Computed values

* gaseous Ta(OEt)3, name: triethoxotantalum: binary-encounter-Bethe (BEB) theory on G0W0 levels//ωB97X-D3(BJ) (remark: not checked against measurements) peak electron-impact total ionization cross section (TICS) 29.8 Å², E(σ_max) for electron-impact ionization 73 eV
* Ru at the Σ13 (320)[001] symmetric tilt grain boundary in fcc Cu, substituting for Cu, 4.34 solute atoms per nm²: PBEsol (remark: the functionals differ on the solute's moment) μ(Ru solute) 0.00 Bohr magnetons
* amorphous InGaZnO_x (In/Ga/Zn molar ratio 2/3/1), O atom (bonded to 2 In and 2 Ga; 2.79 Å from the defect) at interstitial H (charge +1; as a hydroxyl; nearest metals Ga at 2.5 Å, Zn at 2.6 Å, Zn at 2.8 Å, In at 2.9 Å and In at 2.9 Å): LAK on r²SCAN geometries (remark: such values missed their lab check; a learned potential made the glass; the sign means little, as η is near 1) ¹⁷O quadrupole coupling constant (C_Q) 2.65 MHz
* GaN, defect pair of a nitrogen vacancy and gallium-site manganese, total magnetic moment 3 μB for q = +2 and 4 μB for q = +1: DD-r²SCAN generalised configuration coordinate offset ΔQ between the +2 and +1 charge states 1.94 amu^½ Å, ΔR_max between charge states +2 and +1 0.17 Å
* reaction Al(N(CH3)2)3* → Al(N(CH3)2)2* + N(CH3)2* on Al-terminated RuAl(100) precovered with 1.9 (EtCp) per nm², 1.61 nm² surface supercell: harmonic transition-state theory on r²SCAN+rVV10//rev-vdW-DF2 (remark: the same calculation in rev-vdW-DF2 missed its lab check on clean surfaces' barriers; the layer has a lower arrangement that the search missed; the layer rearranges into a higher form than its reference, and a lower one may exist; the search may have missed a lower arrangement of the layer; may be too fast, as any rise to the separated fragments isn't counted) decadic logarithm of the reactive sticking coefficient at 300 °C in the absence of blocking by the layer 0.0
* Ge(111), with one H on each top Ge atom, etch step (*Ge)GeH2Cl → *GeCl + GeH2(g) (GeH2 leaving), 1.25 nm² cell: r²SCAN+rVV10 (remark: the saddle covers only part of the step) outward dipole moment of the cell at the TS relative to the unreacted surface -0.09 e Å, Hirshfeld charge on the reacting Cl atom at the transition state -0.06 e
* amorphous indium zinc oxide with an atomic In:Zn ratio of 2:1, O atom (bonded to 4 In; 3.48 Å from the defect) at interstitial H (charge +1; as a hydroxyl; nearest metals Zn at 2.4 Å, Zn at 2.6 Å, In at 2.7 Å, In at 2.9 Å and In at 2.9 Å): HSE06 on r²SCAN geometries (remark: such values missed their lab check; a learned potential made the glass) ¹⁷O quadrupole coupling constant (C_Q) 2.39 MHz
* amorphous gallium zinc oxide with an atomic Ga:Zn ratio of 1:2, O atom (neighbours Ga at 1.86 Å (which has 4 O), Zn at 1.95 Å (4 O), Zn at 1.97 Å (4 O), Zn at 2.20 Å (4 O)), defect-free, melt-quenched sample 2, broadened by 1 eV, energy scale aligned to the experimental peak of ZnO: r²SCAN with a full core hole (remark: not checked against measurements; a learned potential made the glass) O K-edge σ_abs at peak 1 of 3 1.18 Mb, O K-edge XANES peak height (absolute cross section, 2nd of 3 peaks) 0.98 Mb, O K-edge XANES peak cross-section (peak 3 of 3) 0.65 Mb
* amorphous In-Ga-Zn oxide (In:Ga:Zn = 1:3:6), O atom (of a hydroxyl; neighbours Ga at 1.93 Å (which has 4 O), Zn at 2.09 Å (4 O); H at 0.971 Å; 0.97 Å from the defect) at interstitial H (charge +1; as a hydroxyl; nearest metals Ga at 2.5 Å, Zn at 2.6 Å, In at 3.0 Å, Zn at 3.0 Å and Zn at 3.1 Å): LAK with a full core hole on r²SCAN geometries (remark: such values missed their lab check; a learned potential made the glass) O K-edge absorption onset shift relative to the same atom without the defect 1.65 eV, O K-edge XANES centroid shift (same atom, with defect minus without) 0.85 eV
* (0001)-oriented beta-Si₃N₄ with surface concentrations of 6.0 NH₂/nm2 and 6.0 NH/nm2, reaction N-H* + Si(NCO)4 → N-Si(NCO)3* + HNCO (first ligand exchange), 1.50 nm² surface cell: transition-state theory on HSE06-D3(BJ)//r²SCAN+rVV10 (remark: r2SCAN+rVV10 missed its lab check on barriers) log10 of the gas-surface reaction rate per available site (s⁻¹) at a reactant partial pressure of 1 Torr and 100 °C 3.1, log10 of the gas-surface reaction rate per available site (s⁻¹) at a reactant partial pressure of 1 Torr and 200 °C 1.7, log10 of the gas-surface reaction rate per available site (s⁻¹) at a reactant partial pressure of 1 Torr and 300 °C 0.9, log10 of the gas-surface reaction rate per available site (s⁻¹) at a reactant partial pressure of 1 Torr and 400 °C 0.3, log10 k for the surface reaction of the adsorbed reactant (k in s⁻¹, 100 °C) 8.9, log10 k for the surface reaction of the adsorbed reactant (k in s⁻¹, 200 °C) 9.7
* Si (space group Fd-3m), interstitial H at the perfect 60° dislocation, Burgers vector 1/2⟨110⟩, line along ⟨110⟩, glide plane (111), core structure: glide set, with a 5/7 ring and its core atoms paired along the line, one defect per 15.4 Å of line: r2SCAN shortest bond length of H at the dislocation core in the 0 charge state 1.50 Å, Löwdin charge on H at the dislocation core in charge state 0 -0.09 e, Hirshfeld moment on the H atom at the dislocation core (q = 0) 0.01 Bohr magnetons, core-centre distance of the minimum-energy site, charge 0 0.3 Å, ΔV/V (Voronoi) of its most favorable site in the clean core (q = 0) 3.1 %
* Ta at the Σ5 (210)[001] symmetric tilt grain boundary in bcc W, substituting for W 2.4 Å from the boundary plane, one solute atom per 0.90 nm²: r2SCAN (remark: this method missed its lab check) segregation energy ΔE_seg from a bulk W substitutional site (negative if bound) 0.10 eV